Relaxed structures from a DFT study of N on O's site near the interface of amorphous HfO2 on amorphous InGaZn4O7

They can include metastable forms and reference structures, such as a clean host or a free molecule. Learned potentials proposed many of the starting structures, and made any amorphous part.

A periodic cell (Ga11Hf40In11NO156Zn44, charge +2, net moment 1 μB), relaxed in HSE06:
263
Lattice="11 0 0 0 11 0 0 0 26.5684" pbc="T T T"
O 3.366 6.554 0.235
O 0.415 6.963 0.57
O 6.661 8.789 0.703
In 1.759 2.468 0.902
Zn 7.534 7.058 1.044
Zn 2.874 8.354 0.996
O 1.947 10.061 1.032
O 9.762 9.211 1.096
Zn 0.055 10.732 1.057
O 6.308 5.545 1.308
Zn 6.125 1.739 1.403
O 1.49 4.437 1.522
In 7.971 10.291 1.493
O 5.381 10.887 1.53
Zn 4.504 5.977 1.792
O 10.98 1.505 1.922
Zn 3.47 0.03 2.027
Zn 10.326 7.588 2.183
O 7.934 1.235 2.263
O 5.386 3.177 2.443
Zn 5.59 9.053 2.438
O 4.141 7.836 2.526
O 2.715 1.742 2.564
Ga 9.388 2.215 2.715
O 8.923 3.965 2.662
Zn 6.941 4.264 2.666
O 8.524 7.059 2.756
Zn 1.538 5.103 3.297
O 3.545 5.436 3.494
O 7.1 9.748 3.502
Zn 1.054 1.754 3.746
In 3.824 3.167 3.735
O 0.143 6.378 3.7
O 4.021 10.404 3.911
O 10.309 9.03 3.998
In 9.05 5.524 4.137
Zn 5.818 0.063 4.344
Ga 3.736 7.144 4.282
O 10.051 1.745 4.448
O 1.818 3.459 4.444
Zn 8.304 8.481 4.355
O 7.075 4.728 4.578
O 2.224 8.244 4.571
Zn 10.166 10.807 4.738
Ga 0.442 7.812 4.837
O 5.05 1.961 4.999
O 1.331 0.203 5.103
Ga 2.783 9.943 5.143
O 5.112 7.395 5.442
Zn 6.399 3.234 5.524
O 8.261 7.024 5.653
O 10.011 4.78 5.864
Zn 1 4.48 5.969
Zn 6.468 6.049 5.963
Zn 9.56 2.878 6.09
O 8.943 10.349 6.159
O 6.039 10.75 6.322
O 2.212 5.856 6.459
O 0.037 7.769 6.613
Ga 1.197 1.186 6.692
Zn 4.657 1.166 6.736
O 7.772 2.288 6.739
Zn 5.367 8.882 6.685
O 3.378 9.495 6.849
O 5.376 4.458 6.865
Ga 7.682 0.388 6.965
O 0.411 2.8 6.952
In 9.438 6.393 7.326
Zn 10.162 9.411 7.392
O 2.859 1.039 7.455
Zn 3.665 5.106 7.478
Zn 1.813 7.319 7.713
O 0.204 0.075 7.772
O 7.68 5.329 8.024
O 6.321 8.184 8.281
In 6.555 3.529 8.428
O 5.239 1.891 8.478
Ga 2.634 10.282 8.461
O 7.661 0.118 8.777
Zn 0.627 3.746 8.753
O 10.698 5.466 8.776
O 9.373 8.24 8.783
O 2.594 3.964 8.912
O 3.479 6.708 8.871
O 1.484 8.861 8.885
Zn 3.298 2.175 9.215
Zn 4.594 8.204 9.34
Ga 0.241 0.753 9.497
Zn 5.698 0.384 9.591
In 6.721 6.301 9.552
O 4.178 10.086 9.59
In 7.672 9.199 9.786
O 2.039 0.557 9.869
O 10.747 2.435 9.878
O 5.329 4.756 10.022
In 10.924 8.779 10.332
O 7.312 2.985 10.415
In 3.268 5.324 10.441
O 10.112 10.705 10.438
Zn 8.149 1.215 10.488
Ga 10.216 5.776 10.5
O 6.04 7.842 10.761
O 8.362 5.991 10.898
O 4.013 1.942 11.067
O 6.8 10.836 11.123
O 0.428 6.976 11.208
Zn 5.519 3.206 11.366
O 8.83 8.741 11.512
In 3.308 10.81 11.531
Zn 8.352 4.133 11.64
Zn 10.717 2.486 11.836
O 10.343 4.408 11.754
O 1.552 9.627 11.947
O 2.202 4.452 12.051
O 3.652 6.722 12.089
Zn 9.272 10.491 12.247
O 9.009 1.49 12.311
Zn 2.028 7.798 12.307
Zn 2.691 2.531 12.423
Ga 5.132 7.793 12.372
Zn 8.193 7.256 12.551
O 4.556 9.488 12.617
Zn 6.133 10.707 12.961
O 0.945 1.627 13.111
O 5.063 3.92 13.143
Zn 0.453 5.446 13.082
O 3.774 0.754 13.481
Zn 3.409 5.057 13.521
O 6.366 7.02 13.485
Zn 0.926 10.643 13.541
O 8.068 4.007 13.566
O 6.458 1.542 13.777
O 9.494 6.563 13.831
Ga 8.183 2.175 13.887
O 10.058 9.913 13.929
Zn 6.344 5.011 14.013
O 1.322 7.099 13.963
O 2.893 3.047 14.379
Zn 10.606 8.056 14.373
O 6.918 9.601 14.374
O 10.898 4.202 14.637
Hf 4.76 2.191 14.696
Zn 3.86 10.224 14.786
Hf 1.043 2.638 15.006
O 1.912 9.882 15.071
O 9.213 1.428 15.198
Hf 9.147 5.117 15.253
O 3.099 5.698 15.304
O 4.209 8.32 15.254
Hf 8.535 10.342 15.378
O 7.171 5.861 15.565
Hf 6.373 7.854 15.582
Hf 2.401 7.549 15.765
O 5.106 3.759 16.022
O 4.607 0.758 16.145
O 8.306 8.301 16.076
O 0.445 8.08 16.233
O 0.69 1.2 16.297
O 8.119 3.663 16.264
O 7.344 0.545 16.536
O 9.931 10.019 16.725
O 1.877 3.307 16.757
Hf 0.931 10.282 16.845
Hf 3.394 4.61 16.996
O 9.615 5.957 16.971
O 5.456 6.674 17.096
O 5.819 9.211 17.185
Hf 8.61 1.993 17.391
Hf 6.624 4.831 17.385
Hf 9.872 7.957 17.499
O 2.564 8.94 17.567
Hf 5.73 0.173 17.718
O 2.818 6.434 17.764
O 10.264 3.442 18.137
Hf 4.427 8.038 18.216
O 1.824 0.32 18.448
O 10.118 1.013 18.435
Hf 0.917 2.2 18.353
O 4.886 4.505 18.438
O 7.355 3.162 18.526
O 7.706 5.975 18.769
O 8.564 8.757 18.842
O 0.086 9.384 18.755
O 0.072 6.595 18.878
O 7.513 0.651 18.969
O 2.372 3.982 19.015
Hf 9.569 5.122 19.078
O 4.424 10.08 19.068
O 5.029 1.707 19.204
Hf 1.894 9.527 19.55
Hf 9.266 10.574 19.668
Hf 1.715 5.877 19.82
O 5.589 7.501 19.822
Hf 4.195 3.507 20.018
O 2.968 7.784 20.101
Hf 7.607 7.685 20.239
O 0.888 2.024 20.461
Hf 7.264 2.271 20.475
O 8.706 3.864 20.621
O 0.085 4.683 20.588
Hf 4.442 0.325 20.658
O 9.168 6.623 20.826
O 9.019 1.291 20.912
O 7.885 9.623 21.009
O 5.899 3.887 21.101
O 3.305 5.091 21.094
O 2.522 10.66 21.072
Hf 10.274 2.802 21.348
O 3.522 2.066 21.355
O 0.407 9.072 21.355
O 6.193 0.785 21.486
N 10.46 10.024 21.523
Hf 4.612 7.639 21.62
O 1.18 6.556 21.802
O 4.882 9.619 21.754
O 6.715 7.8 22.237
Hf 1.897 1.133 22.282
Hf 10.261 5.856 22.277
Hf 6.702 10.108 22.553
O 7.459 2.704 22.796
O 10.959 1.484 22.891
Hf 6.624 4.419 22.99
Hf 3.223 4.653 23.042
O 4.829 6.094 22.976
O 10.303 4.001 23.064
Hf 1.323 8.191 23.099
O 3.308 8.111 23.178
O 1.94 3.108 23.338
O 8.212 5.838 23.297
O 8.093 0.229 23.475
O 1.128 10.266 23.463
O 4.819 3.652 23.779
Hf 9.999 10.813 23.823
O 3.067 0.724 23.886
O 10.768 7.037 23.887
Hf 7.516 7.517 24.31
O 9.069 8.925 24.284
O 5.663 0.736 24.404
O 6.18 9.063 24.398
O 2.569 5.859 24.483
Hf 0.202 2.788 24.562
Hf 7.477 1.778 24.756
Hf 4.134 7.22 24.895
O 9.548 1.7 24.955
Hf 4.075 2.126 25.046
O 7.576 3.936 25.005
Zn 9.136 5.062 25.206
O 5.974 6.432 25.24
O 1.474 8.418 25.166
Hf 2.106 10.492 25.37
O 10.868 10.278 25.645
O 10.948 4.455 25.65
O 1.213 1.43 25.751
Hf 10.455 8.222 25.753
O 3.9 9.05 25.831
O 8.723 6.875 25.945
O 2.848 3.572 25.992
Hf 5.564 10.366 25.976
O 5.775 2.598 26.185
Zn 6.173 4.547 26.231
O 7.4 0.302 26.268
O 3.745 0.583 26.315
Hf 1.617 5.452 26.391

A periodic cell (Ga11Hf40In11NO156Zn44, charge +1), relaxed in HSE06:
263
Lattice="11 0 0 0 11 0 0 0 26.5684" pbc="T T T"
O 4.975 2.887 0.03
O 4.297 8.831 0.013
O 0.023 7.149 0.308
O 3.015 6.589 0.569
O 9.73 9.511 0.75
O 6.768 8.999 0.797
In 1.462 2.522 0.972
Zn 7.388 7.152 1.026
Zn 0.087 10.858 1.069
O 1.878 10.091 1.237
Zn 2.838 8.455 1.332
O 6.196 5.633 1.371
O 5.211 0.056 1.498
Zn 5.915 1.891 1.481
O 1.231 4.511 1.535
In 7.987 10.523 1.5
Zn 4.406 6.088 1.892
Zn 10.204 7.818 1.998
Zn 3.349 0.108 2.114
O 10.868 1.58 2.111
O 7.834 1.428 2.277
Zn 5.563 9.202 2.387
O 2.639 1.876 2.547
O 8.91 4.129 2.694
Zn 6.938 4.445 2.721
O 8.482 7.238 2.708
Ga 9.286 2.366 2.811
O 5.479 3.237 2.777
O 4.223 7.901 2.755
Zn 1.474 5.2 3.285
O 7.055 9.939 3.521
O 3.455 5.495 3.583
O 0.098 6.539 3.609
Zn 0.985 1.846 3.812
In 3.738 3.242 3.787
O 10.266 9.198 3.874
O 3.956 10.548 3.97
In 9.064 5.704 4.12
Zn 8.232 8.621 4.316
Zn 5.759 0.181 4.387
Ga 3.71 7.17 4.438
O 9.927 1.871 4.543
O 1.735 3.548 4.471
O 2.192 8.331 4.605
O 7.129 4.844 4.667
Ga 0.378 7.968 4.745
Zn 10.09 10.931 4.724
O 1.269 0.292 5.142
O 4.953 2.021 5.089
Ga 2.734 10.028 5.181
Zn 6.317 3.325 5.449
O 8.286 7.178 5.629
O 5.065 7.386 5.634
O 10.017 4.916 5.866
Zn 0.986 4.586 5.995
Zn 9.5 3.032 6.127
Zn 6.519 6.113 6.073
O 8.913 10.425 6.163
O 6.013 10.815 6.375
O 2.24 5.947 6.453
O 0.031 7.89 6.545
Ga 1.147 1.27 6.732
Zn 5.37 8.957 6.73
Zn 4.621 1.228 6.801
O 7.721 2.377 6.779
O 5.338 4.463 6.891
O 3.346 9.545 6.876
Ga 7.664 0.47 6.981
O 0.379 2.895 6.978
In 9.451 6.504 7.314
Zn 10.147 9.493 7.375
O 2.81 1.092 7.5
Zn 3.669 5.181 7.498
Zn 1.858 7.452 7.633
O 0.166 0.147 7.804
O 7.631 5.443 7.953
O 6.341 8.258 8.325
In 6.554 3.556 8.397
O 5.218 1.925 8.537
Ga 2.634 10.341 8.489
O 7.683 0.171 8.793
Zn 0.607 3.789 8.778
O 10.65 5.493 8.779
O 9.393 8.291 8.768
O 2.576 4.009 8.94
O 3.487 6.759 8.893
O 1.486 8.914 8.873
Zn 3.285 2.222 9.257
Zn 4.612 8.238 9.376
Ga 0.246 0.78 9.537
Zn 5.708 0.413 9.611
In 6.729 6.324 9.572
O 4.181 10.119 9.613
In 7.69 9.234 9.792
O 2.041 0.587 9.919
O 10.749 2.46 9.912
O 5.333 4.783 10.03
In 10.947 8.784 10.319
O 7.33 3.019 10.396
Zn 8.159 1.244 10.494
In 3.271 5.36 10.45
Ga 10.228 5.793 10.518
O 10.136 10.701 10.461
O 6.046 7.844 10.792
O 8.373 5.992 10.903
O 4.029 1.951 11.096
O 6.816 10.846 11.128
O 0.459 6.989 11.196
Zn 5.535 3.23 11.349
O 8.838 8.735 11.513
Zn 8.373 4.135 11.645
In 3.336 10.808 11.559
O 10.367 4.418 11.766
Zn 10.736 2.49 11.871
O 1.589 9.617 11.959
O 2.222 4.456 12.072
O 3.67 6.708 12.117
O 9.031 1.477 12.308
Zn 2.048 7.792 12.328
Zn 9.308 10.479 12.257
Zn 2.707 2.534 12.427
Ga 5.154 7.766 12.409
Zn 8.21 7.254 12.567
O 4.588 9.468 12.637
Zn 6.182 10.666 12.968
O 0.975 1.611 13.126
O 5.103 3.892 13.146
Zn 0.542 5.383 13.084
O 3.799 0.712 13.509
Zn 3.463 5.03 13.543
O 6.393 6.96 13.495
O 8.112 3.972 13.567
Zn 0.97 10.623 13.564
O 6.499 1.498 13.798
O 9.511 6.536 13.836
Ga 8.22 2.144 13.901
O 10.112 9.867 13.924
Zn 6.385 4.951 14.047
O 1.367 7.039 13.968
O 6.982 9.533 14.344
O 2.942 3.016 14.367
Zn 10.658 8.005 14.357
O 10.963 4.164 14.646
Hf 4.796 2.134 14.706
Zn 3.91 10.153 14.787
Hf 1.108 2.599 15.032
O 1.963 9.811 15.067
O 9.278 1.373 15.173
Hf 9.204 5.078 15.248
O 4.244 8.232 15.217
O 3.138 5.629 15.338
Hf 8.583 10.282 15.363
O 7.23 5.796 15.59
Hf 6.407 7.777 15.587
Hf 2.448 7.48 15.788
O 5.188 3.717 16.013
O 8.351 8.245 16.074
O 4.671 0.708 16.157
O 8.19 3.598 16.237
O 0.475 8.018 16.223
O 0.762 1.123 16.28
O 7.43 0.492 16.53
O 9.959 9.986 16.736
O 2.023 3.197 16.772
Hf 0.991 10.196 16.848
Hf 3.482 4.556 17.048
O 9.688 5.896 16.975
O 5.487 6.58 17.102
O 5.868 9.144 17.096
Hf 8.718 1.933 17.358
Hf 6.682 4.7 17.392
Hf 9.896 7.893 17.481
O 2.623 8.875 17.572
Hf 5.83 0.113 17.714
O 2.861 6.352 17.801
O 10.4 3.394 18.006
Hf 4.494 7.994 18.224
Hf 1.014 2.119 18.345
O 1.84 0.208 18.449
O 10.221 0.995 18.45
O 7.396 3.006 18.46
O 4.96 4.344 18.469
O 0.068 9.229 18.679
O 7.814 5.844 18.805
O 0.164 6.521 18.906
O 8.568 8.669 18.895
O 7.69 0.505 18.99
O 2.435 3.914 19.06
Hf 9.724 5.003 19.064
O 4.727 9.961 19.073
O 5.178 1.578 19.24
Hf 1.822 9.421 19.643
Hf 9.46 10.477 19.602
Hf 1.837 5.814 19.839
O 5.701 7.378 19.759
Hf 4.245 3.374 20.097
O 3.036 7.719 20.08
Hf 7.728 7.462 20.204
O 0.971 1.973 20.445
O 8.872 3.586 20.428
Hf 7.395 2.091 20.493
O 0.175 4.62 20.616
Hf 4.671 0.159 20.685
O 9.245 6.414 20.894
O 2.813 10.5 20.924
O 9.223 1.058 21.041
O 5.991 3.608 21.046
O 3.533 5.164 21.044
N 0.26 10.35 21.072
O 8.566 9.54 21.349
O 3.624 1.851 21.375
Hf 10.38 2.741 21.419
O 0.536 8.939 21.433
O 6.467 0.498 21.498
Hf 4.741 7.476 21.569
O 5.011 9.458 21.843
O 1.333 6.418 21.946
Hf 1.877 0.886 22.036
O 6.842 7.806 22.065
Hf 10.398 5.783 22.355
O 7.623 2.591 22.694
O 5.437 5.955 22.727
Hf 6.881 9.839 22.671
Hf 9.906 10.471 22.734
O 10.976 1.334 22.953
O 1.696 3.641 22.99
Hf 6.465 4.191 22.989
Hf 3.054 4.993 23.047
O 10.209 3.937 23.058
O 3.412 7.48 23.16
Hf 1.479 8.181 23.226
O 2.054 10.14 23.225
O 8.108 5.554 23.372
O 8.23 0.139 23.547
O 4.52 3.678 23.683
O 10.802 7.094 23.93
O 8.512 8.646 23.914
O 2.3 1.403 24.036
Hf 7.088 7.145 24.176
O 5.923 8.994 24.412
O 10.856 9.769 24.433
O 5.612 0.96 24.457
Hf 0.515 2.732 24.53
Hf 7.678 1.694 24.664
Zn 9.019 4.342 24.849
O 2.457 5.849 24.778
Hf 4.023 2.171 25.013
O 7.077 3.721 25
O 9.504 2.319 25.077
O 2.05 8.54 25.184
Hf 1.899 10.629 25.198
O 5.554 6.33 25.337
Hf 3.837 7.393 25.319
Hf 9.865 8.228 25.43
O 10.857 4.486 25.515
O 2.22 3.29 25.786
O 8.31 6.954 25.843
O 3.645 0.308 25.913
Hf 5.537 10.366 25.997
O 0.716 1.048 26.099
O 7.306 0.46 26.288
Zn 5.857 4.591 26.292
Hf 1.226 5.593 26.424

A periodic cell (Ga11Hf40In11NO156Zn44, net moment 1 μB), relaxed in HSE06:
263
Lattice="11 0 0 0 11 0 0 0 26.5684" pbc="T T T"
O 4.383 8.649 0.094
O 10.947 7.122 0.521
O 2.962 6.49 0.639
In 1.47 2.526 0.885
O 6.776 8.986 0.887
O 9.716 9.51 0.863
Zn 7.346 7.122 1.098
Zn 0.143 10.81 1.07
O 6.173 5.569 1.328
Zn 5.901 1.816 1.434
Zn 2.86 8.393 1.389
O 1.871 9.998 1.434
O 5.167 -0.001 1.515
O 1.286 4.495 1.48
In 7.984 10.524 1.559
O 10.866 1.596 2.046
Zn 4.414 6.036 1.951
Zn 3.324 0.084 2.16
Zn 10.171 7.919 2.165
O 7.819 1.44 2.299
O 2.626 1.881 2.501
Zn 5.546 9.179 2.469
O 5.399 3.249 2.611
O 8.893 4.129 2.698
Zn 6.915 4.39 2.711
Ga 9.298 2.37 2.782
O 8.435 7.25 2.778
O 4.239 7.843 2.83
Zn 1.478 5.195 3.228
O 3.458 5.462 3.621
O 7.054 9.962 3.561
Zn 0.986 1.866 3.747
O 0.111 6.52 3.659
In 3.738 3.234 3.752
O 10.273 9.181 3.91
O 3.982 10.582 4.009
In 9.041 5.711 4.13
Zn 5.781 0.227 4.392
O 1.733 3.554 4.447
Zn 8.214 8.667 4.405
O 9.96 1.886 4.515
Ga 3.673 7.119 4.533
O 7.089 4.886 4.635
O 2.2 8.354 4.606
Zn 10.137 10.946 4.727
Ga 0.406 7.958 4.776
O 5.01 2.082 5.047
O 1.279 0.313 5.109
Ga 2.741 10.044 5.183
Zn 6.358 3.374 5.501
O 8.275 7.2 5.665
O 5.058 7.412 5.686
Zn 1.027 4.678 5.942
O 10.03 4.959 5.863
Zn 9.556 3.064 6.11
Zn 6.52 6.153 6.092
O 8.904 10.436 6.121
O 2.318 6.061 6.363
O 6.019 10.861 6.379
O 0.061 7.939 6.571
Ga 1.185 1.343 6.671
O 7.763 2.43 6.749
Zn 4.671 1.306 6.776
Zn 5.361 8.996 6.769
O 0.449 2.98 6.937
O 5.357 4.523 6.901
O 3.328 9.544 6.886
Ga 7.685 0.519 6.953
In 9.456 6.57 7.323
O 2.853 1.145 7.424
Zn 10.173 9.567 7.366
Zn 3.697 5.289 7.501
Zn 1.945 7.601 7.601
O 0.134 0.273 7.733
O 7.629 5.535 7.991
In 6.583 3.665 8.43
O 6.343 8.344 8.368
O 5.252 2.023 8.504
Ga 2.672 10.45 8.476
Zn 0.646 3.885 8.734
O 10.677 5.57 8.728
O 7.705 0.259 8.758
O 9.393 8.389 8.752
O 1.48 9.066 8.844
O 2.611 4.134 8.922
O 3.508 6.885 8.881
Zn 3.329 2.345 9.217
Ga 0.26 0.911 9.463
Zn 4.637 8.35 9.487
Zn 5.747 0.542 9.629
In 6.741 6.46 9.619
O 4.202 10.247 9.605
O 2.058 0.755 9.844
O 10.697 2.579 9.82
In 7.704 9.341 9.807
O 5.369 4.889 10.04
In 10.941 8.935 10.287
Zn 8.271 1.345 10.439
O 7.377 3.113 10.402
O 10.129 10.865 10.401
In 3.323 5.495 10.462
Ga 10.276 5.918 10.461
O 8.432 6.109 10.876
O 6.071 7.984 10.871
O 4.093 2.074 11.04
O 0.519 7.122 11.061
O 6.914 10.977 11.098
Zn 5.583 3.336 11.366
O 8.937 8.86 11.486
In 3.34 10.969 11.537
Zn 8.429 4.259 11.631
O 10.426 4.548 11.704
Zn 10.768 2.619 11.779
O 1.605 9.793 11.925
O 2.312 4.586 12.075
O 3.719 6.904 12.067
Zn 2.058 7.942 12.156
O 9.087 1.586 12.303
Zn 9.423 10.604 12.256
Zn 2.758 2.655 12.398
Zn 8.303 7.38 12.54
Ga 5.169 7.94 12.592
O 4.725 9.733 12.588
O 1.031 1.82 12.962
Zn 6.387 10.772 12.951
Zn 0.564 5.427 13.068
O 5.149 3.998 13.169
O 6.558 7.022 13.422
O 3.728 0.933 13.452
O 8.175 4.083 13.553
Zn 3.484 5.091 13.62
Zn 1.05 10.843 13.679
O 6.545 1.604 13.791
O 1.404 7.092 13.76
Ga 8.272 2.254 13.871
O 9.555 6.641 13.863
O 10.206 9.951 13.891
Zn 6.485 5.081 13.974
Zn 10.752 8.094 14.322
O 7.182 9.591 14.303
O 2.955 3.186 14.405
O 10.927 4.234 14.617
Zn 4.082 10.249 14.598
Hf 4.81 2.229 14.677
O 4.533 8.181 14.703
O 2.198 9.695 14.864
Hf 1.136 2.665 14.98
O 9.298 1.512 15.2
Hf 9.267 5.228 15.312
O 3.118 5.731 15.435
Hf 2.595 7.686 15.402
Hf 8.762 10.305 15.408
Hf 6.527 7.84 15.534
O 0.971 0.824 15.566
O 7.26 5.88 15.607
O 4.769 0.679 16.011
O 5.104 3.751 16.047
O 0.656 7.916 16.126
O 8.482 8.328 16.124
O 8.177 3.746 16.229
O 7.556 0.435 16.597
O 10.265 9.966 16.658
O 1.822 3.271 16.808
Hf 1.324 10.234 16.827
O 5.405 6.573 17.025
O 5.875 9.099 17.012
Hf 3.378 4.592 17.11
O 9.804 5.986 17.076
O 2.936 8.746 17.149
Hf 8.729 2.075 17.238
Hf 6.601 4.719 17.384
Hf 10.142 7.971 17.473
Hf 5.833 0.064 17.663
O 1.92 0.663 18.055
O 10.252 3.479 18.058
Hf 4.479 7.921 18.187
O 10.121 1.003 18.326
O 2.956 6.198 18.281
O 7.25 2.867 18.351
Hf 0.897 2.257 18.524
O 4.878 4.268 18.497
O 0.478 9.254 18.57
O 7.708 5.815 18.75
O 8.799 8.641 18.939
O 4.723 9.881 18.967
O 7.427 0.295 19.063
O 5.058 1.506 19.203
O 2.305 3.773 19.205
Hf 9.594 5.098 19.169
O 0.204 6.695 19.21
Hf 9.267 10.594 19.578
O 5.648 7.412 19.829
Hf 1.828 5.669 20.03
Hf 4.17 3.236 20.092
Hf 7.671 7.657 20.293
Hf 1.166 8.857 20.334
Hf 7.205 2.017 20.354
O 8.667 3.625 20.394
O 0.639 1.93 20.534
O 2.78 7.569 20.533
Hf 4.384 0.005 20.553
O 2.441 10.356 20.58
O 10.967 4.629 20.737
O 8.974 1.118 20.881
O 9.009 6.397 20.943
O 5.881 3.445 21.106
N 10.867 10.361 21.073
O 3.351 1.681 21.231
O 3.53 4.998 21.17
O 8.272 9.531 21.287
O 6.146 0.552 21.466
Hf 10.036 2.735 21.566
Hf 4.682 7.385 21.653
Hf 1.619 0.71 21.922
O 4.731 9.441 21.86
O 10.998 8.137 22.007
O 6.705 7.95 22.157
O 1.376 6.017 22.277
Hf 10.239 5.879 22.459
O 7.804 2.554 22.673
O 5.676 5.89 22.655
Hf 6.584 10.016 22.691
Hf 9.819 9.963 22.875
O 10.835 1.175 22.976
O 1.698 3.311 22.99
Hf 6.51 4.095 22.976
Hf 2.931 4.728 23.123
O 1.801 9.789 23.068
O 10.261 3.964 23.187
O 3.53 7.316 23.339
O 8.237 5.513 23.431
Hf 1.513 7.789 23.456
O 4.581 3.523 23.646
O 8.217 10.937 23.565
O 8.793 8.336 23.798
O 2.319 1.075 23.868
Hf 7.099 7.097 24.104
O 5.686 0.655 24.279
O 10.92 6.764 24.41
Hf 0.523 2.495 24.522
O 6.037 8.924 24.48
Hf 7.712 1.555 24.656
O 10.81 9.676 24.689
O 2.436 5.709 24.846
Hf 4.041 1.94 24.888
Zn 9.109 4.174 24.888
O 7.148 3.612 24.969
O 9.511 2.135 25.103
Hf 1.856 10.46 25.063
O 5.587 6.158 25.264
O 2.113 8.419 25.305
Hf 3.888 7.19 25.445
O 2.366 2.966 25.645
Hf 9.848 8.118 25.618
O 10.95 4.156 25.726
O 3.658 0.077 25.798
O 8.2 7.01 25.903
Hf 5.555 10.222 26.046
O 0.788 0.913 26.073
O 7.277 0.416 26.318
Zn 5.892 4.443 26.271
O 5.09 2.656 26.409
Hf 1.095 5.642 26.407
